DFT results

We ran rSCAN on rhombohedral PbTaNbV2O11 [R3m] and found that its median optical transition energy E_med is 6.432 eV.
We ran PET-OMat-S (machine-learned potential) on Pd4Te [P-421c] and found that its cell volume per atom is 17.5 Å³ per atom.
When orthorhombic NbV7Pd [Imm2] is calculated with r2SCAN, the average distance d_avg from V to the 8 nearest atoms is 2.612 Å.
When BaPdN [P42/mmc] is calculated with r2SCAN, the a-axis length is 3.916 Å and the c is 8.220 Å.
When tetragonal Y2PdAg [P4/mmm] is calculated with PBEsol, the cell volume per atom is 21.9 Å³ per atom.
We ran PBEsol on the (1 0 0) surface of tetragonal CePtSi [I41md] (4.1 Å film) and found that its work function Φ is 3.01 eV.
When the (1 1 0) surface of monoclinic Zr5NO2 [C2/c] (9.8 Å film) is calculated with r²SCAN+rVV10, the electronic density of states near the Fermi level (within about 0.2 eV) is 0.620 states/eV per atom.
When RuCu2Al6 [P-3m1] is calculated with WC, the electronic density of states near the Fermi level (within about 0.4 eV) is 0.389 states/eV per atom.
We ran PBEsol on rhombohedral BaCoF6 [R-3m] and found that its electronic density of states near the Fermi level (within about 0.4 eV) is 0.526 states/eV per atom, its spin polarization P close to the Fermi level is -89.43 % and its max. atomic spin moment ms is 0.744 μB.
When monoclinic Ba2SnSiS6 [C2] is calculated with mBJ, the optical absorption threshold at 10 per micron is 3.722 eV, the optical reflectivity at a wavelength of 589 nm is 14.65 %, the refractive index at 589 nm is 2.240, the 589 nm extinction coefficient is 0.000, the refractive index at 193 nm is 2.479 and the 193 nm extinction coefficient is 1.297.
When a Gd-on-La substitution (8-fold site) in hexagonal La5CuBi3 [P63/mcm] (1 in 20) is calculated with r2SCAN, the spin polarization P close to the Fermi level is 7.72 % and the max. atomic spin moment ms is 7.813 μB.
We ran rev-vdW-DF2 on a sheet of monoclinic HfSnS4 [P21/m] (1 layer) and found that its cleavage energy Ecl is 0.29 J/m^2.
We ran HSE06 on an Au-on-Hg substitution in orthorhombic Cd2Hg2SeTe3 [Pmm2] (1 in 8) and found that its computed largest eigenvalue gap in the neighborhood of the Fermi level is 0.426 eV and its computed energy gap between occupied and unoccupied states is 0.000 eV.
When RbK4CuSb2 [R-3m] is calculated with r2SCAN, the cell volume per atom is 36.4 Å³ per atom.
When Ca2AuO2Br [R-3m] is calculated with HSE06, the computed lowest direct bandgap is 4.067 eV.
When the (0 1 0) surface of monoclinic Ge9C [Cm] (7.7 Å film) is calculated with HSE03, the computed bandgap is 0.34 eV.
We ran MS-B86bl on tetragonal Ti5CuAl4 [P4/mmm] (remark: doubtful: it includes the strain energy of another functional's geometry) and found that its ΔHf is -0.35 eV/atom.
We ran HSE06 on a Mg-on-Ga substitution in tetragonal InGa2As2Sb [I-4m2] (1 in 10) (remark: doubtful: it includes the strain energy of another functional's geometry) and found that its ΔE_sub is 0.43 eV.
When a neutral Ge vacancy in IrGe2 [Fm-3m] (24-atom cell, Ge-rich) is calculated with HSE06 (remark: doubtful: it includes the strain energy of another functional's geometry), the ΔEf is 1.68 eV.
We ran SevenNet-0 (machine-learned potential) on MgTlO6I [P312] and found that its bulk elastic modulus is 97 GPa.
We ran HSE06 on the (10-10) surface of trigonal TiMn2O6 [P-31m] (12.4 Å film) (remark: not the ground state) and found that its max. atomic spin moment ms is 2.700 μB.
When an Au-on-Ag substitution (site 1 of 2) in tetragonal TiAg3Zn12 [P4/mmm] (1 in 6) is calculated with PBEsol, the ΔE_sub is -0.40 eV.
When the (1 1 0) surface of tetragonal Sc4Rh3Cu [P4/mmm] (4.5 Å film) is calculated with r2SCAN, the work function Φ is 3.63 eV.
When a neutral vacant Rh site in monoclinic Rh2CuAl8 [C2/m] (33-atom cell, from the pure elements) is calculated with PBEsol, the ΔEf is 3.69 eV.